Formula, System, Theory, Remark, Result
the reaction AlBr* → Al* + Br* on Mo(110), -, r²SCAN+rVV10//rev-vdW-DF2, this method puts whole depositions too far uphill, reaction energy (each species adsorbed separately) -0.56 eV
a-SiO₂ in the dried state (surface concentration of free OH: 1.4/nm²) with Si sites that are strained and exposed, "reaction Ge2H6 → Ge2H5* + H* (with the H going to the surface's O, opening one of the surface's Si-O bonds), slab cell with a surface area of 1.45 nm²", rev-vdW-DF2//r²SCAN+rVV10, not checked against measurements; one patch of a glass that a learned potential made; the slab has a lower form, reaction energy (from the separated reactants to the adsorbed products) -1.22 eV
amorphous InGaZnO4, "reaction In-O + H2O → In-OH + H-O of one molecule with one In-O bond, at one 2.19 Å bond picked as typical, with the attacked In bonded to 6 O, and the leaving O to 4 In at angles of 108°, 112° and 139° to the bond", r²SCAN+rVV10, this method missed its lab check on reaction energies; a learned potential made the glass; other bonds change too; the search is unsure in glasses with a metal; the attacked bond doesn't fully break, "reaction energy (from the free gas and the empty glass, negative if favourable) 0.52 eV"
cyclo[CH(SiI)CHCHCHCH]* ⟶ cyclo[CH(Si)CHCHCHCH]* + I* on Mo₃Si(110) with Si termination, -, r²SCAN+rVV10//rev-vdW-DF2, not checked against measurements, reaction energy (each species adsorbed separately) 0.10 eV